Calculated properties

Within PET-OMat-S (machine-learned potential), Ni2SbAs [P-6m2] is found to have a cell volume per atom of 16 Å³/atom.